DFT-PBEsol gives Pt2CuAl2 (space group P3m1) a crystallographic density Dx of 10.87 g/cm^3, an average nearest-neighbor distance ⟨dNN⟩ of 2.482 Å, a unit-cell parameter a of 4.164 Å, a c lattice constant of 5.163 Å and an average of the 11 shortest interatomic distances from the Pt site of 2.668 Å.